Calculated properties

ordered Hf0.5Zr0.5O2 [Pc], complex formed by Hf-site Ta and Hf-site Mg, polar orthorhombic phase, Hf and Zr in alternate (001) planes, charge -2, spin 1/2, about C1 symmetry, nucleus: Zr with 7 O at 2.04 to 2.27 Å, 3.41 Å from the atom with the most spin by HSE06 (remark: hardly checked against measurements for such a metal; the isotropic part is numerically unsure by about 3 MHz; the isotropic part lacks core polarization) -> smallest-magnitude principal value of the ⁹¹Zr hyperfine tensor -8.04 MHz, ⁹¹Zr hyperfine interaction tensor eigenvalue of second-largest magnitude -8.86 MHz, ⁹¹Zr principal hyperfine coupling constant of largest magnitude -10.1 MHz
m-zirconia, complex formed by Zr-site Sc and O-site Cl, charge -1, spin 1/2, on the O site with 3 Zr at a mean 2.09 Å, about C1 symmetry, nucleus: Zr with 7 O at 2.05 to 2.30 Å, 3.29 Å from the atom with the most spin by HSE06 (remark: hardly checked against measurements for such a metal; much of the isotropic part may be the PAW potential's error; the isotropic part is numerically unsure by about 3 MHz; the orbital term is left out, and may be large; the isotropic part lacks core polarization) -> smallest-magnitude principal value of the ⁹¹Zr hyperfine tensor 4.14 MHz, ⁹¹Zr hyperfine interaction tensor eigenvalue of second-largest magnitude 6.01 MHz, ⁹¹Zr principal hyperfine coupling constant of largest magnitude 7.21 MHz